Calculated properties

At the r2SCAN meta-GGA level, Cu2HgSnS4 [Pmn21] (at 300 K) shows a lattice thermal conductivity of 1.9 W/(m K), an isotopically pure lattice thermal conductivity of 2.0 W/(m K), a lattice thermal conductivity in 100 nm grains of 1.2 W/(m K), a lattice thermal diffusivity of 1.1 mm²/s, an isochoric heat capacity of 1.80 MJ/(m³ K) and a heat capacity weighted anharmonic linewidth percent of frequency of 2.6. At the r2SCAN meta-GGA level, perovskite calcium ruthenium trioxide (at 300 K) (remark: metallic, and in good metals electrons carry most of the heat; the lattice part leaves out scattering by electrons, so may be too high) shows a lattice thermal conductivity of 8.7 W/(m K), an isotopically pure lattice thermal conductivity of 8.8 W/(m K), a lattice thermal conductivity in 100 nm grains of 6.0 W/(m K), a lattice thermal diffusivity of 3.0 mm²/s, an isochoric heat capacity of 2.92 MJ/(m³ K) and a heat capacity weighted anharmonic linewidth percent of frequency of 1.4. When YScO3 (cubic sesquioxide, Ia-3) is measured, the thermal conductivity is 4.1 W/(m K) (single crystal, undoped). At the r2SCAN meta-GGA level, YScO3 (yttrium scandate) [R-3] (at 300 K) shows a lattice thermal conductivity (a) of 9.8 W/(m K), a lattice thermal conductivity (b) of 9.8 W/(m K) and a lattice thermal conductivity (c) of 9.5 W/(m K). According to r2SCAN meta-GGA, MgIn2N2 [R-3m] (at 300 K) has a lattice thermal conductivity of 9.7 W/(m K), an isotopically pure lattice thermal conductivity of 9.7 W/(m K), a lattice thermal conductivity in 100 nm grains of 6.0 W/(m K), a lattice thermal diffusivity of 4.1 mm²/s, an isochoric heat capacity of 2.37 MJ/(m³ K) and a heat capacity weighted anharmonic linewidth percent of frequency of 2.8. According to r2SCAN+U, Ag2FeAlO4 [P-3m1] (at 300 K) has a lattice thermal conductivity (a) of 26 W/(m K), a lattice thermal conductivity (b) of 26 W/(m K) and a lattice thermal conductivity (c) of 26 W/(m K). According to r2SCAN meta-GGA, MgO6Pt3 [Cmmm] (at 600 K) has a lattice thermal conductivity of 13 W/(m K), an isotopically pure lattice thermal conductivity of 13 W/(m K), a lattice thermal conductivity in 100 nm grains of 8.1 W/(m K), a lattice thermal diffusivity of 3.8 mm²/s, an isochoric heat capacity of 3.37 MJ/(m³ K) and a heat capacity weighted anharmonic linewidth percent of frequency of 2.2. At the r2SCAN meta-GGA level, Pt3S8Ta2 [Pbam] (at 600 K) shows a lattice thermal conductivity of 6.9 W/(m K), an isotopically pure lattice thermal conductivity of 6.9 W/(m K), a lattice thermal conductivity in 100 nm grains of 4.5 W/(m K), a lattice thermal diffusivity of 3.5 mm²/s, an isochoric heat capacity of 1.94 MJ/(m³ K) and a heat capacity weighted anharmonic linewidth percent of frequency of 1.3. At the r2SCAN+U level, GeMnO6Te [P-31c] (at 300 K) shows a lattice thermal conductivity (a) of 13 W/(m K), a lattice thermal conductivity (b) of 13 W/(m K) and a lattice thermal conductivity (c) of 5.6 W/(m K). According to r2SCAN meta-GGA, Ca2O8Zr3 [C2/m] (at 600 K) has a lattice thermal conductivity of 3.2 W/(m K), an isotopically pure lattice thermal conductivity of 3.2 W/(m K), a lattice thermal conductivity in 100 nm grains of 2.6 W/(m K), a lattice thermal diffusivity of 1.2 mm²/s, an isochoric heat capacity of 2.71 MJ/(m³ K) and a heat capacity weighted anharmonic linewidth percent of frequency of 4.6. According to r2SCAN meta-GGA, BaSrSi4 [Pnma] (at 300 K) has a lattice thermal conductivity (a) of 0.93 W/(m K), a lattice thermal conductivity (b) of 1.2 W/(m K) and a lattice thermal conductivity (c) of 0.91 W/(m K). According to r2SCAN+rVV10, Ba2Bi2Zn [Ibam] (at 300 K) has a lattice thermal conductivity (a) of 1.4 W/(m K), a lattice thermal conductivity (b) of 1.1 W/(m K) and a lattice thermal conductivity (c) of 1.6 W/(m K). At the r2SCAN+rVV10 level, AmOBr (americium oxybromide) [P4/nmm] (at 600 K) shows a lattice thermal conductivity of 2.3 W/(m K), an isotopically pure lattice thermal conductivity of 2.3 W/(m K), a lattice thermal conductivity in 100 nm grains of 2.0 W/(m K), a lattice thermal diffusivity of 1.2 mm²/s, an isochoric heat capacity of 1.96 MJ/(m³ K) and a heat capacity weighted anharmonic linewidth percent of frequency of 3.7.